First-principles data

At the r2SCAN level, wurtzite AlN with Mg on 16.7% of the cation sites and V on 8.33% of the cation sites (stress-free, one quasi-random Al36Mg8V4N48 cell) (remark: the same calculation in r2SCAN+rVV10 missed its lab check) shows an ε$_{∞}$ perpendicular to c of 4.87 and an ε$_{zz}$^∞ (z ∥ c) of 5.13.